Cu2HgSnTe4 [I-42m] was studied in HSE06+D3, where its magnetic moment per atom equals 0.00 μB per atom. Cu3AsSe3S [Cm] was studied in r²SCAN, where its E_f equals -0.22 eV per atom. Within r²SCAN+U, ludwigite-type Ni2AlO5B is found to have a bulk modulus of 205 GPa. Within r²SCAN, the (01-18) surface plane of Zn7Nb6 [R-3m, #166] is found to have a workfunction of 4.27 eV. Within r²SCAN, the (001) surface plane of ZnMn7N2 [P4/mmm, #123] (remark: on the MnZn side of (001), next to Mn) is found to have a r2SCAN H2(g) dissociative chemisorption barrier of 0.17 eV and an E_TS for H2 dissociation in r2SCAN of 0.17 eV. The (131) surface plane of Zr6CN2 [C2/m, #12] was studied in r²SCAN, where its workfunction equals 3.21 eV. The (0001) surface of MgZrO3 [R-3] (slab: large) was studied in the study of adsorption in HSE06+D4 (starting from r²SCAN's structures), where its adsorption energy of fluorine from HSE06 with the D4 dispersion correction equals 1.941 eV. The Co_Cu defect in stannite copper zinc germanium sulfide [I-42m, #121] was studied in r²SCAN, against HSE06's band edges, where its donor level below the CBM equals 0.71 eV and its deepest defect energy level (above the VBM or below the CBM, whichever is closer) equals 0.71 eV. Within r²SCAN, the P_i defect in perovskite BiSrO3 is found to have an excess volume of the cell with one added P atom over the pristine cell of 50.6 Å3. Within r²SCAN, ZnCu2GeTe2S2 [Pmn2_1, #31] is found to have a hydrogenic donor binding energy of 42.5 meV, an effective donor Bohr radius a_D of 14.0 Å and a total (electronic + ionic) dielectric constant ε_0 for screening of a point charge of 12.0. Within r²SCAN, AuSeO3 [P-1, #2] is found to have a magnetic moment per atom of 0.00 μB per atom. Within r²SCAN, stannite Cu2ZnSiTe4 [I-42m] is found to have a minimum swap energy ΔE_swap over pairs of unlike atoms of 0.16 eV.